Computed values

(10-10)-oriented β-phase Si$_{3}$N$_{4}$, starting from a bare surface, with 6.0 adsorbed Cl per square nanometer, A = 1.32 nm² per surface cell | r²SCAN+rVV10 (remark: a rebuilt layer, which a real surface needn't reach) | ΔE$_{vac}$ vs. the unmodified surface (referenced to the potential deep in the slab) 0.09 eV
an isolated pair of neutral Pd and Pt atoms, lowest electronic state found, spin-unrestricted | scalar-relativistic r²SCAN | N$_{α}$ − N$_{β}$ at R = 0.4 Å 4 | N$_{α}$ − N$_{β}$ at R = 0.8 Å 2 | N$_{α}$ − N$_{β}$ at R = 0.9 Å 2 | N$_{α}$ − N$_{β}$ at R = 1 Å 2 | N$_{α}$ − N$_{β}$ at R = 1.1 Å 2 | N$_{α}$ − N$_{β}$ at R = 1.2 Å 4
amorphous In-Ga-Zn-O (In:Ga:Zn = 1:3:6), H atom (neighbours Zn at 1.70 Å (which has 4 O), Zn at 1.70 Å (4 O); nearest O at 2.38 and 2.62 Å) at interstitial H (charge 0; as H on metal; nearest metals Zn at 1.7 Å, Zn at 1.7 Å, Zn at 2.6 Å, Zn at 3.3 Å and Ga at 3.4 Å) | r²SCAN (remark: a learned potential made the glass; the structure isn't a minimum in HSE06; this form is never the stable one in HSE06) | N$_{s}$↑ − N$_{s}$↓ in the atom's PAW sphere 0.078 electrons
reaction C$_{2}$F$_{5}$I(g) + e⁻ → C$_{2}$F$_{5}$⁻(g) + I(g), parent molecule: pentafluoroiodoethane | ωB97M-V//ωB97X-D3(BJ) (remark: not checked against measurements) | reaction threshold energy from thermochemistry at 0 K 0.25 eV
a-Ta$_{2}$O$_{5}$ (4.7 OH/nm²), reaction O-[C4H12NSi]* + Ru(EtCp)2 → O-Ru(EtCp)* + [C4H12NSi]EtCp (Ru(EtCp)2 = bis(ethylcyclopentadienyl)ruthenium) at a full inhibitor layer of bis(dimethylamino)dimethylsilane (bound by SiMe2(NMe2)2 + H* → SiC4H12N* + C2H7N; 3.1 per nm²), less one molecule per cell,, 1.27 nm² slab cell, gas phase at 10 Pa | transition-state theory on ωB97M-V//r²SCAN+rVV10 (remark: not checked against measurements; from a constrained structure, not a true saddle; one patch of a glass that a learned potential made; the final products' energy is unknown; the slab has a lower form; with estimated vibrations) | log10 of the net rate per site in s⁻¹ at 150 °C, for this reaction in the absence of competing ones -54.5 | log10 of the net rate per site in s⁻¹ at 250 °C, for this reaction in the absence of competing ones -44.5 | log10 of the net rate per site in s⁻¹ at 350 °C, for this reaction in the absence of competing ones -37.7
*CH$_{2}$CHCH$_{2}$O → *CH$_{2}$CHCH$_{2}$ + *O over Ru(0001) | rev-vdW-DF2 (remark: this method missed its lab check) | energy barrier for the surface reaction from the adsorbed initial state 0.60 eV
Zn(iPr)2 adsorbed on bare Cu(111), molecular adsorption, coverage 0.67 nm⁻² | r²SCAN+rVV10 (remark: at best metastable, as a reacted form is lower in r2SCAN+rVV10) | E$_{def}$(surface) 0.10 eV | adsorbate distortion energy 0.79 eV | interaction energy of the deformed adsorbate and surface -2.37 eV | nonlocal dispersion contribution to the adsorption energy -0.68 eV
hexagonal ZrB$_{2}$ (P6/mmm), AlB$_{2}$ prototype, fully relaxed shear in the (10-11)[-12-10] slip system | GGA-PBEsol (remark: not checked against measurements) | engineering shear strain at peak shear stress 26.5 %
a-SiO_x with x = 1.5 (simulation cell: Si$_{44}$O$_{66}$), reaction Si-Si + NH3 → Si-NH2 + H-Si of one molecule with one Si-Si bond, at one 2.33 Å bond picked as typical, with the attacked Si bonded to 3 O and 1 Si, and the leaving Si to 1 O and 3 Si at angles of 104°, 108° and 114° to the bond, in the product | r²SCAN+rVV10 (remark: the glass is a bond-switching model) | net charge on the attacked Si by Bader partitioning 3.23 e | atoms-in-molecules (AIM) net charge of the leaving silicon 1.61 e | atoms-in-molecules (AIM) net charge of the molecule's nitrogen -1.64 e | Bader charge of the transferred hydrogen -0.64 e
amorphous InGaZnO4 of low density (5.53 g/cm³), O atom (bonded to 2 In and 2 Zn; 3.44 Å from the defect) at an O vacancy (charge +2; the missing O was bonded to 3 In and 1 Zn; nearest metals In at 2.2 Å, In at 2.4 Å, In at 2.8 Å, In at 3.3 Å and Zn at 3.5 Å) | LAK on r²SCAN geometries (remark: such values missed their lab check; a learned potential made the glass; includes a lasting rearrangement of the glass; the sign means little, as η is near 1) | oxygen-17 quadrupolar coupling C_Q -1.21 MHz
a 2-atom Ir cluster on a free monolayer of MoS2, with one top S in 16 missing, lowest form found, unreacted with the surface | rev-vdW-DF2 (remark: the same calculation in r2SCAN+rVV10 missed its lab check) | E/atom above the bulk metal 2.39 eV | binding energy per atom relative to free atoms (positive = bound) 5.32 eV
diamond cubic Si (Fd-3m), Pt on Si's site, charge +1, spin 1/2, about C3v symmetry, nucleus: Pt with 4 Si at 2.36 to 2.37 Å, part of the defect, 2.37 Å from the atom with the most spin | r²SCAN on HSE06 geometries (remark: transition-metal guests' couplings missed their lab check; the orbital term is left out, and may be large; in a test radical the isotropic part was over 25% off the all-electron value) | anisotropic ¹⁹⁵Pt hyperfine coupling constant b (A∥ = a + 2b) 262 MHz
yttrium and titanium co-doped monoclinic Hf$_{0.5}$Zr$_{0.5}$O$_{2}$ (P21/c) on 12.5% and 6.25% of cation sites respectively, with 3.12% of O sites vacant for charge compensation, 0 GPa, Hf$_{13}$Zr$_{13}$Y$_{4}$Ti$_{2}$O$_{62}$ quasirandom supercell, single configuration | HSE06 on r²SCAN+rVV10 geometries (remark: not checked against measurements) | relative energy with respect to the ferroelectric Pca2_1 phase -42.4 meV per formula unit
interstitial O in a stack of amorphous Ta2O5 between TiN(001) electrodes, 2.2 Å inside the electrode from interface 1, 8.6×10¹³ per cm² | GGA-PBEsol (remark: one site in one model; the defect moves or rebonds away from this site; not checked against measurements) | E^f at E$_{F}$ of the metal electrode, vs. O$_{2}$ molecules 0.43 eV
free-standing graphene sheet with a six-atom vacancy (one ring), N substituted at its 6 edge sites and one N$_{2}$ molecule on top | RPBE-D3(0) on r²SCAN+rVV10 geometries (remark: r2SCAN+rVV10 missed its lab check on the few such cases measured; partly strain, at r2SCAN+rVV10's lattice constant) | energy of the penetration transition state with respect to the free gas 0.50 eV | barrier to pass through the sheet from its deepest physisorption well 0.66 eV
gas-phase dissociation SbMe2(SMe)⁻ → SbMe(SMe) + CH3⁻ | ωB97M-V//ωB97X-D3(BJ) (remark: not checked against measurements) | energy change on dissociation at 0 K 2.39 eV
fragmentation of Ta(CH$_{3}$CH(CH$_{2}$)CH$_{3}$)(CH$_{3}$)$_{3}$Cl into Ta(CH$_{3}$)$_{3}$Cl and CH$_{3}$CH(CH$_{2}$)CH$_{3}$ (all adsorbed) on the aluminum-terminated (110) facet of Al$_{3}$Ta | rev-vdW-DF2 (remark: this method missed its lab check) | energy barrier for the surface reaction from the adsorbed initial state 0.43 eV
O-doped Ir Σ5 (310)[001] symmetric tilt grain boundary (fcc), substitutional for Ir in the GB plane, 0.94 nm² per solute | r²SCAN (remark: this method missed its lab check; the solute relaxes over 1 Å off that site) | segregation energy relative to a substitutional site in bulk Ir (negative = favorable segregation) -1.08 eV
half-Heusler MgNiSb (F-43m) | GGA-PBEsol (remark: not checked against measurements) | e-ph coupling constant 0.259 | λ$_{tr}$ 0.249 | logarithmic average phonon frequency ω$_{log}$ 17.2 meV
IrF$_{2}$Cl$_{2}$ → IrF$_{2}$Cl + Cl (gas phase) | B2GP-PLYP-D3(BJ)//ωB97X-D3(BJ) (remark: not checked against measurements) | BDE at 0 K 2.54 eV
C-substituted, otherwise H-terminated Si(001)-2×1 (a single C, paired with the first atom in its dimer), reaction Cl* + H* → HCl(g) (recombinative desorption) at neighbouring atoms of two dimers in one row (Si-Cl and Si-H), lateral cell area of 2.36 nm² | rev-vdW-DF2//r²SCAN+rVV10 (remark: not checked against measurements; a state with two lone dangling bonds may have a lower, spin-polarized form) | ΔE$_{rxn}$ (separated products) 3.23 eV | reaction energy to the adsorbed products, before desorption 2.87 eV | ΔE$_{des}$ of the gaseous product 0.36 eV
the gas-phase dissociative ionization e⁻ + IrH(CO)3 → Ir(CO)3⁺ + H + 2 e⁻ | PBE0-D3(BJ)//ωB97X-D3(BJ) (remark: not checked against measurements) | reaction threshold energy from thermochemistry at 0 K 11.01 eV
zinc-blende SiGe (F-43m), vacancy of Si next to interstitial H, an ordered alloy, charge -2, spin 1/2, about Cs symmetry, nucleus: Si with 4 Ge at 2.40 to 2.42 Å, 6.3 Å from the atom with the most spin, mean of 2 alike | r²SCAN on HSE06 geometries (remark: the isotropic part lacks core polarization) | isotropic part of the ²⁹Si hyperfine tensor -14.4 MHz | ²⁹Si anisotropic HFCC A$_{aniso}$ (A∥ = A$_{iso}$ + 2A_aniso) -2.36 MHz
amorphous In-Ga oxide (In:Ga = 3:1), O atom (bonded to 4 In; 3.21 Å from the defect) at interstitial H (charge -1; as a hydroxyl; nearest metals In at 2.5 Å, In at 2.5 Å, In at 2.8 Å, In at 3.0 Å and In at 3.1 Å) | r²SCAN (remark: not checked against measurements; a learned potential made the glass; it may ionize in a larger cell; metals trap two of the electrons, and in HSE06 such forms are almost never as stable as charge +1; includes a lasting rearrangement of the glass; without the cell's charged background, about 0.2 eV higher per unit of positive charge; with the core hole its sign may differ) | O 1s binding energy shift in the initial-state approximation, relative to the O mean in the pristine film -0.33 eV | initial-state oxygen 1s core-electron binding energy minus that of the same atom without the defect -0.18 eV